Simulation summary

YbNiIn₂ (Cmcm) (-3% [010] uniaxial strain) was studied in r2SCAN, where its calculated E_g equals 0.0 eV.

HgGaCl₄ (P-1) (at 2 GPa) was studied in B3PW91, where its calculated E_g equals 4.2 eV.

Within optB88-vdW, CaSc₂Zn₆ (P6/mmm) is found to have a calculated E_g of 0.0 eV.

NbS₂ (Pa-3) was studied in r2SCAN, where its calculated E_g equals 0.0 eV. Experimentally, NbS2 (2H, P63/mmc) has a band gap of 0 eV (a metal, no gap).